Computed values

diamond-cubic Ge (space group Fd-3m), Ga on Ge's site next to interstitial O, at the measured lattice, charge -1, C1 but nearly Cs symmetry by PBEsol → average distance between the defect O and its 2 neighbouring Ge atoms in a supercell of 64 lattice sites sampled at a single k-point 1.795 Å